At the r2SCAN on r2SCAN+rVV10 geometries level, a surface Ta atom (bonded to 10 Ta, and to 2 Cl of the adsorbate; 0.1 Å above the adsorbate-free surface's top heavy atom) beside the adsorbed product of the step WCl5 → WCl4* + Cl* on clean Ta(110) surface (θ = 0.81 nm⁻²) (remark: the product may have lower forms) shows an atoms-in-molecules (AIM) charge on Ta in the ground state of 0.19 e and a Bader atomic charge q(Ta) in the core-hole final state, hole charge counted of -0.48 e.